Sn2SSe3 in #164, ordered P-3m1 structure with 25% unlike-atom pairs by PBE+D3(BJ) → E_f -0.40 eV/atom
CuGaS2 in P63/mmc by MACE-MPA-0 (machine-learned potential) → E_f -0.39 eV/atom